Calculated properties

DFT (r2SCAN) predicts that RbAgF₂ (space group #63) has a change of the gap with temperature near 300 K at a fixed lattice, with r2SCAN's phonons of -0.857 meV/K.